- Ti2W3Si3 [P63/mcm, hexagonal]: r2SCAN mass per unit volume 10.64 g cm⁻³, formation energy ΔE_cp relative to the most competing phases 60 meV per atom, E_coh per atom 6.35 eV atom⁻¹, N(E_F) 0.25 per eV per atom
- Na4TiSe4 [P-421c, tetragonal]: r2SCAN mass per unit volume 3.23 g cm⁻³, formation energy ΔE_cp relative to the most competing phases 14 meV per atom, E_coh per atom 3.46 eV atom⁻¹
- cinnabar-type HgSe [P3121]: r2SCAN mass per unit volume 8.34 g cm⁻³, formation energy ΔE_cp relative to the most competing phases -169 meV per atom, E_coh per atom 1.76 eV atom⁻¹ [experiment: HgSe (F-43m): density = 8.25 g/cm³ (300 K), cohesive energy = 344 kJ/mol (heats of formation)]
- Li3Co2Fe2O8 [C2/m, monoclinic]: r2SCAN+U mass per unit volume 4.61 g cm⁻³
- Ba5HTe2F7 [P1, triclinic]: r2SCAN+rVV10 mass per unit volume 5.20 g cm⁻³, formation energy ΔE_cp relative to the most competing phases 108 meV per atom, E_coh per atom 4.93 eV atom⁻¹
- zirconium(I) bromide [C2/m, monoclinic]: PBE mass per unit volume 5.56 g cm⁻³, formation energy ΔE_cp relative to the most competing phases 157 meV per atom, E_coh per atom 4.65 eV atom⁻¹, N(E_F) 0.56 per eV per atom
- YPaSe4 [P2/c, monoclinic]: r2SCAN+rVV10 mass per unit volume 5.83 g cm⁻³, formation energy ΔE_cp relative to the most competing phases 14 meV per atom, E_coh per atom 5.44 eV atom⁻¹
- Li3YMo2O6 [C2/m]: r2SCAN+U mass per unit volume 5.04 g cm⁻³, formation energy ΔE_cp relative to the most competing phases 39 meV per atom